Calculated properties

According to GGA-PBEsol, the (100) facet of orthorhombic Pd3W (space group #59) (6.8 Å film) has a density of states within about 0.2 eV of the Fermi energy of 0.898 states/eV per atom.
According to HSE06, a (001)-cut slab of AlCu2 (about 11 Å thick, with Sn for the outermost Al) has a density of states within about 0.2 eV of the Fermi energy of 0.259 states/eV per atom.
According to HSEsol, the (10-10) facet of hexagonal Au3Co2Ti3 (space group #189) (11.8 Å film) has a density of states within about 0.2 eV of the Fermi energy of 0.557 states/eV per atom.
At the optB88-vdW level, an atomically thin sheet of monoclinic TiHfTe4 (space group #10) (1 layer) (remark: doubtful) shows a density of states within about 0.2 eV of the Fermi energy of 0.315 states/eV per atom.